According to HSE06 on r2SCAN geometries, a Zn atom (bonded to 4 O; 3.95 Å from the defect) at an O vacancy holding one H (charge -1; as H on metal; the missing O was bonded to 2 Ga and 1 Zn; nearest metals Ga at 1.6 Å, Zn at 1.7 Å, Ga at 2.1 Å, Ga at 3.1 Å and Zn at 3.5 Å) in a-InGaZnO4 model prepared by cooling at 3 K/ps (remark: such values missed their lab check; a learned potential made the glass; it may ionize in a larger cell; metals trap two of the electrons, and in HSE06 such forms are almost never as stable as charge +1) has a quadrupole coupling C_Q of ⁶⁷Zn of 36.9 MHz.